First-principles data

orthorhombic cesium lead bromide (space group Pnma); r2SCAN meta-GGA; crystal density 4.75 g cm⁻³; energy above the convex hull of competing phases -5 meV atom⁻¹; atomisation energy per atom 3.00 eV atom⁻¹; vs expt.: density 4.87 g/cm³ (orthorhombic, 300 K)
Ge1 K1 La1 Se4 (space group P2$_1$); r2SCAN meta-GGA; crystal density 4.40 g cm⁻³; energy above the convex hull of competing phases -32 meV atom⁻¹; atomisation energy per atom 4.08 eV atom⁻¹
Ba1 Mn1 Na2 O8 P2 (space group P$\bar{3}$m1); r2SCAN+U; crystal density 3.97 g cm⁻³
vanadium(III) oxyfluoride (VOF) (space group Pca2$_1$); GGA-PBE; crystal density 4.31 g cm⁻³; energy above the convex hull of competing phases 4 meV atom⁻¹; atomisation energy per atom 5.76 eV atom⁻¹; vs expt.: VOF (rutile, P42/mnm): density 4.46 g/cm³ (directly observed density)